DFT results

O3 adsorbed on α-cristobalite SiO2(101) with 4.9 Si-CH3 per nm², coverage 0.61 per nm², intact
functional: HSE06-D3//r2SCAN+rVV10
remark: not checked against measurements; at best metastable, as a reacted form is lower in r2SCAN+rVV10
adsorption energy (negative if bound): -0.11 eV